We ran Boltzmann equation in the hybrid HSE06, with Zn's mass set to 111 on ZnBeTe2 (space group I-42d) (temperature: 300, mass of: Zn, mass: 111.0) and found that its wave-like tunneling fraction of κ_L at room temperature from the HSE06 Boltzmann transport equation with one element's atomic mass altered is 1.09 %, its relative contribution of four-phonon processes to the scattering of heat-carrying modes at room temperature, from the HSE06 Boltzmann transport equation with the atomic mass of one element modified is 9.1 %, its MFP above which phonons carry half of the heat at room temperature (HSE06 Boltzmann transport, mass of one element altered) is 185.6 nm, its a-axis lattice thermal conductivity at room temperature (BTE, HSE06, atomic mass of one element modified) is 11.15 W/(m·K), its κ_ph,b (300 K, HSE06 BTE, modified mass for one atomic species) is 11.15 W/(m·K) and its HSE06 phonon thermal conductivity in the c direction at room temperature from the Boltzmann transport equation with the mass of one atomic species changed is 10.59 W/(m·K). When Li₄Ca₃Si₂N₆ (space group C2/m) (temperature: 300, mass of: Ca, mass: 7.0) is calculated with Boltzmann equation in the hybrid HSE06, with Ca's mass set to 7, the wave-like tunneling fraction of κ_L at room temperature from the HSE06 Boltzmann transport equation with one element's atomic mass altered is 10.39 %, the relative contribution of four-phonon processes to the scattering of heat-carrying modes at room temperature, from the HSE06 Boltzmann transport equation with the atomic mass of one element modified is 9.9 %, the MFP above which phonons carry half of the heat at room temperature (HSE06 Boltzmann transport, mass of one element altered) is 23.8 nm, the a-axis lattice thermal conductivity at room temperature (BTE, HSE06, atomic mass of one element modified) is 7.09 W/(m·K), the κ_ph,b (300 K, HSE06 BTE, modified mass for one atomic species) is 6.80 W/(m·K) and the HSE06 phonon thermal conductivity in the c direction at room temperature from the Boltzmann transport equation with the mass of one atomic species changed is 6.77 W/(m·K).